Q: What does optB86b-vdW give for SnO2 (P4_2/nmc)?
A: The magnetic moment is 0.00 Bohr magnetons per atom.

Task: estimate the r2SCAN result for Zr2Ga (I4/mcm).
Answer: magnetic moment 0.00 Bohr magnetons per atom